Simulation summary

At the r2SCAN level, MoHf5N6 (P-62m) shows a lattice constant a of 5.344 Å, a c of 5.506 Å, a ρ of 13.08 g/cc, a mean NN distance of 2.238 Å and a minimum interatomic distance of 2.235 Å.

At the HSE06 level, BaMg2SbBi (Cm) shows a lattice constant a of 8.358 Å, a lattice constant b of 4.831 Å, a c of 8.221 Å, a ρ of 5.170 g/cc, a mean NN distance of 3.037 Å and an average distance d_avg from Sb to the 4 nearest atoms of 2.914 Å.

According to PBEsol, NaCl-type AgCl has a lattice constant a of 5.448 Å. In the lab, AgCl (Fm-3m) shows a = 5.549 Å (chlorargyrite, rock salt, 299 K, X-ray diffraction).

At the r2SCAN level, Al2NiIr2MnTi2 (P-4m2) shows a lattice constant a of 4.210 Å and a c of 6.033 Å.

According to r2SCAN, a Zr_Y center in PtYSi (Pnma) (1 of 8 replaced) has a lattice constant a of 6.978 Å, a lattice constant b of 4.263 Å, a c of 7.412 Å, an average bond length at the dopant site (16 nearest neighbors) of 3.175 Å and a ΔV/V (per-atom volumes) of -1.304 %.

According to PBEsol, Au substituting for Cd in BaCdS2 (Pnma) (1 in 8) has a lattice constant a of 7.056 Å, a lattice constant b of 4.185 Å, a c of 13.77 Å, an average bond length at the dopant site (5 nearest neighbors) of 2.708 Å and a ΔV/V (per-atom volumes) of -0.947 %.

According to r2SCAN, a Si_Ga center (site 3 of 3) in Ga3Cu4ScO8 (P2/m) (1 of 6 replaced) has a lattice constant a of 5.216 Å, a lattice constant b of 3.017 Å, a c of 11.47 Å, an average bond length at the dopant site (6 nearest neighbors) of 1.842 Å and a ΔV/V (per-atom volumes) of -0.583 %.

According to r2SCAN, Al3In3P5Sb (Pm) has a lattice constant a of 5.761 Å, a lattice constant b of 4.079 Å and a c of 12.35 Å.

At the r2SCAN level, W2P3 (C2/m) shows a lattice constant a of 12.72 Å, a lattice constant b of 3.219 Å and a c of 9.253 Å.

At the r2SCAN level, a Lu_Nb center in CuAu-type IrNb (6.25% Lu doping) shows a lattice constant a of 2.882 Å, a c of 3.854 Å, an average bond length at the dopant site (12 nearest neighbors) of 2.902 Å and a ΔV/V (per-atom volumes) of 1.050 %.

According to r2SCAN, ordered Sr0.75Ca0.25Ag2Al2 (I4mm) (remark: doubtful: the k-mesh, or the interpolation on it, may be too coarse) has a lattice constant a of 6.279 Å and a c of 21.97 Å.

According to r2SCAN, a Bi_Te center (site 2 of 3) in ordered Cd0.25Hg0.75Te (Pmn21) (1 of 16 replaced) has a lattice constant a of 9.218 Å, a lattice constant b of 8.052 Å, a c of 7.666 Å, an average bond length at the dopant site (4 nearest neighbors) of 2.830 Å and a ΔV/V (per-atom volumes) of 0.208 %.

At the r2SCAN level, a Zn_Cd center in wurtzite CdSe (1 of 18 replaced) shows a lattice constant a of 4.320 Å, a c of 7.051 Å, an average bond length at the dopant site (4 nearest neighbors) of 2.484 Å and a ΔV/V (per-atom volumes) of -1.292 %.

According to r2SCAN, a Ge_Au center in A15 AuV3 (1 of 8 replaced) has a lattice constant a of 4.827 Å, an average bond length at the dopant site (12 nearest neighbors) of 2.623 Å and a ΔV/V (per-atom volumes) of -0.835 %.

At the HSE06 level, CsTiSeS2 (P-1) shows a lattice constant a of 6.312 Å, a lattice constant b of 7.722 Å, a c of 8.046 Å, a ρ of 3.352 g/cc, a mean NN distance of 2.561 Å and a minimum interatomic distance of 2.275 Å.

According to r2SCAN, a Fe_Li center in trigonal NbLiO3 (1 of 8 replaced) has a lattice constant a of 5.149 Å, a c of 13.90 Å, an average bond length at the dopant site (6 nearest neighbors) of 2.107 Å and a ΔV/V (per-atom volumes) of 0.586 %.

At the r2SCAN level, a Ni_Co center in Pd6CoFe (P4/mmm) (1 of 4 replaced) shows a lattice constant a of 3.853 Å, a c of 7.722 Å, an average bond length at the dopant site (12 nearest neighbors) of 2.730 Å and a ΔV/V (per-atom volumes) of -0.258 %.

According to HSE06, HgCd2SSe2 (Cmc21) has a lattice constant a of 12.88 Å, a lattice constant b of 7.434 Å, a c of 7.004 Å, a ρ of 6.095 g/cc, a mean NN distance of 2.589 Å and a minimum interatomic distance of 2.549 Å.

At the r2SCAN level, a Ga_Co center in Cu5Co2 (R-3m) (12.5% Ga doping) shows a lattice constant a of 2.518 Å, a c of 43.46 Å, an average bond length at the dopant site (12 nearest neighbors) of 2.529 Å and a ΔV/V (per-atom volumes) of 1.139 %.

At the r2SCAN level, Pd9V2Mg (P4/mmm) shows a lattice constant a of 3.873 Å and a c of 11.78 Å.

At the r2SCAN+D3(BJ) level, a C_S center in GeS2 (P42/nmc) (1 of 16 replaced) shows a lattice constant a of 3.465 Å, a c of 10.90 Å, an average bond length at the dopant site (2 nearest neighbors) of 1.930 Å and a ΔV/V (per-atom volumes) of -1.276 %.

According to r2SCAN, a Sc_Nb center in VNbGe2Sb2 (P4mm) (1 of 4 replaced) has a lattice constant a of 3.691 Å, a c of 8.121 Å, an average bond length at the dopant site (9 nearest neighbors) of 2.868 Å and a ΔV/V (per-atom volumes) of 1.222 %.

At the r2SCAN level, AlGaRhRuTa2 (Amm2) shows a lattice constant a of 5.332 Å, a lattice constant b of 4.436 Å, a c of 7.672 Å, a ρ of 12.13 g/cc, a mean NN distance of 2.577 Å and an average distance d_avg from Rh to the 11 nearest atoms of 2.763 Å.

According to r2SCAN, a 2D sheet of AlSCl has a lattice constant a of 3.624 Å and a vertical distance between the top and bottom atoms of 3.038 Å.

According to r2SCAN, Nb2CoSi2 (C2/m) has a lattice constant a of 9.686 Å, a lattice constant b of 3.659 Å and a c of 9.088 Å.

At the r2SCAN level, AlZrSc2C (P4/mmm) shows a lattice constant a of 4.471 Å and a c of 4.551 Å.

At the HSE06 level, SiO2 (P1) shows a lattice constant a of 4.920 Å, a lattice constant b of 7.096 Å and a c of 7.093 Å.

At the r2SCAN level, In3AgP2Te2 (P-4m2) shows a lattice constant a of 4.325 Å and a c of 12.68 Å.

According to r2SCAN, AgAu3La4 (Pm) has a lattice constant a of 5.937 Å, a lattice constant b of 4.896 Å and a c of 7.665 Å.

At the r2SCAN level, Sn substituting for V in CV2 (P-3m1) (5.56% Sn) shows a lattice constant a of 2.899 Å, a c of 4.561 Å, an average bond length at the dopant site (3 nearest neighbors) of 2.287 Å and a ΔV/V (per-atom volumes) of 2.853 %.

According to PBEsol, Ga2Co2Ir2FeHf (P-4m2) has a lattice constant a of 4.011 Å and a c of 6.642 Å.

According to r2SCAN, a Se_S center (3-fold site) in Chevrel-phase Mo6SrS8 (1 of 16 replaced) has a lattice constant a of 9.290 Å, a c of 11.70 Å, an average bond length at the dopant site (3 nearest neighbors) of 2.503 Å and a ΔV/V (per-atom volumes) of 0.745 %.